Computed values

When electrons in In2AlP3 (space group I-4m2) is calculated with HSE06 + SOC, the Seebeck coefficient at 900 K (doping 1e+18 per cm³) is -561 μV/K, the Seebeck coefficient at 900 K (doping 1e+19 per cm³) is -373 μV/K, the Seebeck coefficient at 900 K (doping 1e+20 per cm³) is -222 μV/K and the Seebeck coefficient at 900 K (doping 1e+21 per cm³) is -115 μV/K.
We ran r2SCAN + SOC on electrons in Ba2TeSe5 (space group Cm) (remark: The undoped crystal's own electrons and holes change the coefficient by 10 μV/K or more up to 10¹⁸ per cm³ at 600 K and up to 10¹⁹ at 900 K, and the second set's often at heavier doping and lower temperature too. Those values hang on the gap, and on giving electrons and holes the same relaxation time. r2SCAN usually makes a gap too narrow. HSE06 gives these bands a gap of 0.99 eV) and found that its Seebeck coefficient at 900 K (doping 1e+18 per cm³) is -196 μV/K, its Seebeck coefficient at 900 K (doping 1e+19 per cm³) is -387 μV/K, its Seebeck coefficient at 900 K (doping 1e+20 per cm³) is -252 μV/K and its Seebeck coefficient at 900 K (doping 1e+21 per cm³) is -121 μV/K.
When p-type carriers in Ba2Sc2O5 (space group Pbam) is calculated with HSE06 + SOC, the Seebeck coefficient at 900 K (doping 1e+18 per cm³) is 808 μV/K, the Seebeck coefficient at 900 K (doping 1e+19 per cm³) is 610 μV/K, the Seebeck coefficient at 900 K (doping 1e+20 per cm³) is 411 μV/K and the Seebeck coefficient at 900 K (doping 1e+21 per cm³) is 211 μV/K.
We ran HSE06 + SOC on electrons in InGeTe3 (space group P-31m) and found that its Seebeck coefficient at 900 K (doping 1e+18 per cm³) is -428 μV/K, its Seebeck coefficient at 900 K (doping 1e+19 per cm³) is -435 μV/K, its Seebeck coefficient at 900 K (doping 1e+20 per cm³) is -246 μV/K and its Seebeck coefficient at 900 K (doping 1e+21 per cm³) is -82 μV/K.
When electrons in CuGeSiP3 (space group Cm) is calculated with HSE06 + SOC, the Seebeck coefficient at 900 K (doping 1e+18 per cm³) is -68 μV/K, the Seebeck coefficient at 900 K (doping 1e+19 per cm³) is -184 μV/K, the Seebeck coefficient at 900 K (doping 1e+20 per cm³) is -248 μV/K and the Seebeck coefficient at 900 K (doping 1e+21 per cm³) is -112 μV/K.
We ran r2SCAN + SOC on holes in Sr(OH)2 (space group Pnma) and found that its Seebeck coefficient at 900 K (doping 1e+18 per cm³) is 844 μV/K, its Seebeck coefficient at 900 K (doping 1e+19 per cm³) is 646 μV/K, its Seebeck coefficient at 900 K (doping 1e+20 per cm³) is 448 μV/K and its Seebeck coefficient at 900 K (doping 1e+21 per cm³) is 253 μV/K.
We ran r2SCAN + SOC on p-type carriers in ZrCl4 (space group P2/c) and found that its Seebeck coefficient at 900 K (doping 1e+18 per cm³) is 823 μV/K, its Seebeck coefficient at 900 K (doping 1e+19 per cm³) is 625 μV/K, its Seebeck coefficient at 900 K (doping 1e+20 per cm³) is 427 μV/K and its Seebeck coefficient at 900 K (doping 1e+21 per cm³) is 230 μV/K.
We ran HSE06 + SOC on holes in half-Heusler TiIrAs (space group F-43m) and found that its Seebeck coefficient at 900 K (doping 1e+18 per cm³) is 713 μV/K, its Seebeck coefficient at 900 K (doping 1e+19 per cm³) is 516 μV/K, its Seebeck coefficient at 900 K (doping 1e+20 per cm³) is 323 μV/K and its Seebeck coefficient at 900 K (doping 1e+21 per cm³) is 167 μV/K.
When electrons in In2Ga3As3S3 (space group Pmm2) is calculated with r2SCAN + SOC, the Seebeck coefficient at 900 K (doping 1e+18 per cm³) is -393 μV/K, the Seebeck coefficient at 900 K (doping 1e+19 per cm³) is -209 μV/K and the Seebeck coefficient at 900 K (doping 1e+20 per cm³) is -105 μV/K.
When conduction electrons in antifluorite Na2Te is calculated with HSE06 + SOC, the Seebeck coefficient at 900 K (doping 1e+18 per cm³) is -450 μV/K, the Seebeck coefficient at 900 K (doping 1e+19 per cm³) is -257 μV/K and the Seebeck coefficient at 900 K (doping 1e+20 per cm³) is -98 μV/K.
When conduction electrons in TlAlF4 (space group C2/c) is calculated with HSE06 + SOC, the Seebeck coefficient at 900 K (doping 1e+18 per cm³) is -722 μV/K, the Seebeck coefficient at 900 K (doping 1e+19 per cm³) is -524 μV/K, the Seebeck coefficient at 900 K (doping 1e+20 per cm³) is -326 μV/K and the Seebeck coefficient at 900 K (doping 1e+21 per cm³) is -139 μV/K.
When conduction electrons in MgInGaSe4 (space group I-4) is calculated with HSE06 + SOC, the Seebeck coefficient at 900 K (doping 1e+18 per cm³) is -440 μV/K, the Seebeck coefficient at 900 K (doping 1e+19 per cm³) is -247 μV/K and the Seebeck coefficient at 900 K (doping 1e+20 per cm³) is -94 μV/K.
We ran r2SCAN + SOC on conduction electrons in pyrargyrite (Ag3SbS3) (remark: The undoped crystal's own electrons and holes change the coefficient by 10 μV/K or more up to 10¹⁸ per cm³ at 900 K, and the second set's often at heavier doping and lower temperature too. Those values hang on the gap, and on giving electrons and holes the same relaxation time. r2SCAN usually makes a gap too narrow. HSE06 gives these bands a gap of 1.64 eV) and found that its Seebeck coefficient at 900 K (doping 1e+18 per cm³) is -658 μV/K, its Seebeck coefficient at 900 K (doping 1e+19 per cm³) is -472 μV/K, its Seebeck coefficient at 900 K (doping 1e+20 per cm³) is -280 μV/K and its Seebeck coefficient at 900 K (doping 1e+21 per cm³) is -112 μV/K.
When conduction electrons in triclinic RbNbO3 is calculated with r2SCAN + SOC (remark: The electrons are so heavy that they may hop rather than move in bands, which the calculation assumes), the Seebeck coefficient at 900 K (doping 1e+18 per cm³) is -790 μV/K, the Seebeck coefficient at 900 K (doping 1e+19 per cm³) is -592 μV/K, the Seebeck coefficient at 900 K (doping 1e+20 per cm³) is -394 μV/K and the Seebeck coefficient at 900 K (doping 1e+21 per cm³) is -195 μV/K.
We ran HSE06 + SOC on p-type carriers in Y3AlC3 (space group Pmma) and found that its Seebeck coefficient at 900 K (doping 1e+18 per cm³) is -3 μV/K, its Seebeck coefficient at 900 K (doping 1e+19 per cm³) is -3 μV/K, its Seebeck coefficient at 900 K (doping 1e+20 per cm³) is -3 μV/K and its Seebeck coefficient at 900 K (doping 1e+21 per cm³) is -8 μV/K.
When conduction electrons in xenotime YPO4 (space group I4_1/amd) is calculated with r2SCAN + SOC, the Seebeck coefficient at 900 K (doping 1e+18 per cm³) is -819 μV/K, the Seebeck coefficient at 900 K (doping 1e+19 per cm³) is -621 μV/K, the Seebeck coefficient at 900 K (doping 1e+20 per cm³) is -423 μV/K and the Seebeck coefficient at 900 K (doping 1e+21 per cm³) is -229 μV/K.
When electrons in Sr6TeSe2S3 (space group C2/m) is calculated with HSE06 + SOC, the Seebeck coefficient at 900 K (doping 1e+18 per cm³) is -630 μV/K, the Seebeck coefficient at 900 K (doping 1e+19 per cm³) is -432 μV/K, the Seebeck coefficient at 900 K (doping 1e+20 per cm³) is -239 μV/K and the Seebeck coefficient at 900 K (doping 1e+21 per cm³) is -79 μV/K.
When holes in La2Zr2O7 (space group Fd-3m) is calculated with HSE06 + SOC, the Seebeck coefficient at 900 K (doping 1e+18 per cm³) is 819 μV/K, the Seebeck coefficient at 900 K (doping 1e+19 per cm³) is 620 μV/K, the Seebeck coefficient at 900 K (doping 1e+20 per cm³) is 422 μV/K and the Seebeck coefficient at 900 K (doping 1e+21 per cm³) is 224 μV/K.
We ran HSE06 + SOC on conduction electrons in KLiTe (space group P4/nmm) and found that its Seebeck coefficient at 900 K (doping 1e+18 per cm³) is -468 μV/K, its Seebeck coefficient at 900 K (doping 1e+19 per cm³) is -275 μV/K and its Seebeck coefficient at 900 K (doping 1e+20 per cm³) is -117 μV/K.
When conduction electrons in BiMg2InO6 (space group R3) is calculated with HSE06 + SOC, the Seebeck coefficient at 900 K (doping 1e+18 per cm³) is -506 μV/K, the Seebeck coefficient at 900 K (doping 1e+19 per cm³) is -310 μV/K and the Seebeck coefficient at 900 K (doping 1e+20 per cm³) is -136 μV/K.
When holes in CdSnSbP (space group Cc) is calculated with r2SCAN + SOC (remark: The undoped crystal's own electrons and holes change the coefficient by 10 μV/K or more up to 10¹⁸ per cm³ at 600 K and up to 10¹⁹ at 900 K, and the second set's often at heavier doping and lower temperature too. Those values, of which some even have their sign reversed, hang on the gap, and on giving electrons and holes the same relaxation time. r2SCAN usually makes a gap too narrow. HSE06 gives these bands a gap of 0.56 eV), the Seebeck coefficient at 900 K (doping 1e+18 per cm³) is -78 μV/K, the Seebeck coefficient at 900 K (doping 1e+19 per cm³) is 272 μV/K, the Seebeck coefficient at 900 K (doping 1e+20 per cm³) is 232 μV/K and the Seebeck coefficient at 900 K (doping 1e+21 per cm³) is 103 μV/K.
We ran HSE06 + SOC on holes in LiMg2Ga (space group Fm-3m) and found that its Seebeck coefficient at 900 K (doping 1e+18 per cm³) is -6 μV/K, its Seebeck coefficient at 900 K (doping 1e+19 per cm³) is -6 μV/K, its Seebeck coefficient at 900 K (doping 1e+20 per cm³) is -5 μV/K and its Seebeck coefficient at 900 K (doping 1e+21 per cm³) is 7 μV/K.
When p-type carriers in AgZn2GaTe4 (space group I-42m) is calculated with HSE06 + SOC, the Seebeck coefficient at 900 K (doping 1e+18 per cm³) is 608 μV/K, the Seebeck coefficient at 900 K (doping 1e+19 per cm³) is 411 μV/K, the Seebeck coefficient at 900 K (doping 1e+20 per cm³) is 223 μV/K and the Seebeck coefficient at 900 K (doping 1e+21 per cm³) is 85 μV/K.
We ran r2SCAN + SOC on p-type carriers in BaZn(BO3)F (space group P-6) and found that its Seebeck coefficient at 900 K (doping 1e+18 per cm³) is 854 μV/K, its Seebeck coefficient at 900 K (doping 1e+19 per cm³) is 656 μV/K, its Seebeck coefficient at 900 K (doping 1e+20 per cm³) is 457 μV/K and its Seebeck coefficient at 900 K (doping 1e+21 per cm³) is 261 μV/K.
When conduction electrons in Rb2SeCl6 (space group Fm-3m) is calculated with HSE06 + SOC, the Seebeck coefficient at 900 K (doping 1e+18 per cm³) is -671 μV/K, the Seebeck coefficient at 900 K (doping 1e+19 per cm³) is -473 μV/K, the Seebeck coefficient at 900 K (doping 1e+20 per cm³) is -278 μV/K and the Seebeck coefficient at 900 K (doping 1e+21 per cm³) is -99 μV/K.
When p-type carriers in Bi6O8S (space group R-3) is calculated with HSE06 + SOC, the Seebeck coefficient at 900 K (doping 1e+18 per cm³) is 790 μV/K, the Seebeck coefficient at 900 K (doping 1e+19 per cm³) is 592 μV/K, the Seebeck coefficient at 900 K (doping 1e+20 per cm³) is 394 μV/K and the Seebeck coefficient at 900 K (doping 1e+21 per cm³) is 196 μV/K.
We ran r2SCAN + SOC on electrons in BiN2F3 (space group P21/m) and found that its Seebeck coefficient at 900 K (doping 1e+18 per cm³) is -774 μV/K, its Seebeck coefficient at 900 K (doping 1e+19 per cm³) is -576 μV/K, its Seebeck coefficient at 900 K (doping 1e+20 per cm³) is -377 μV/K and its Seebeck coefficient at 900 K (doping 1e+21 per cm³) is -177 μV/K.
When p-type carriers in AuAlTe (space group C2/m) is calculated with HSE06 + SOC, the Seebeck coefficient at 900 K (doping 1e+18 per cm³) is -16 μV/K, the Seebeck coefficient at 900 K (doping 1e+19 per cm³) is -15 μV/K, the Seebeck coefficient at 900 K (doping 1e+20 per cm³) is -3 μV/K and the Seebeck coefficient at 900 K (doping 1e+21 per cm³) is 47 μV/K.
When electrons in MgIn2Te2Se2 (space group C2) is calculated with HSE06 + SOC, the Seebeck coefficient at 900 K (doping 1e+18 per cm³) is -442 μV/K, the Seebeck coefficient at 900 K (doping 1e+19 per cm³) is -254 μV/K and the Seebeck coefficient at 900 K (doping 1e+20 per cm³) is -127 μV/K.
When conduction electrons in BaZnCl4 (space group Pbcn) is calculated with HSE06 + SOC, the Seebeck coefficient at 900 K (doping 1e+18 per cm³) is -552 μV/K, the Seebeck coefficient at 900 K (doping 1e+19 per cm³) is -356 μV/K, the Seebeck coefficient at 900 K (doping 1e+20 per cm³) is -179 μV/K and the Seebeck coefficient at 900 K (doping 1e+21 per cm³) is -77 μV/K.
We ran HSE06 + SOC on holes in TlCu3Se2 (space group C2/m) and found that its Seebeck coefficient at 900 K (doping 1e+18 per cm³) is -54 μV/K, its Seebeck coefficient at 900 K (doping 1e+19 per cm³) is 344 μV/K, its Seebeck coefficient at 900 K (doping 1e+20 per cm³) is 269 μV/K and its Seebeck coefficient at 900 K (doping 1e+21 per cm³) is 110 μV/K.
When p-type carriers in In6Se7 (space group P2_1/m) is calculated with HSE06 + SOC, the Seebeck coefficient at 900 K (doping 1e+18 per cm³) is -53 μV/K, the Seebeck coefficient at 900 K (doping 1e+19 per cm³) is 152 μV/K, the Seebeck coefficient at 900 K (doping 1e+20 per cm³) is 155 μV/K and the Seebeck coefficient at 900 K (doping 1e+21 per cm³) is 54 μV/K.